| Compound | Symmetry | Method | Other spins edge below the valence band top [eV] | Other spins edge above the conduction band bottom [eV] |
|---|---|---|---|---|
| RbCrVI₆ | P312, no. 149 | r2SCAN+U+rVV10 | 0.74 | 1.87 |
| Cd₂Fe₃O₈ | C2, no. 5 | r2SCAN+U | 0.02 | 1.01 |
| Rb₂NaEuF₆ | I4/m, no. 87 | r²SCAN | 2.07 | 3.72 |
| Na₂LaCeTi₄O₁₂ | C2, no. 5 | r2SCAN+U | 1.88 | 0.03 |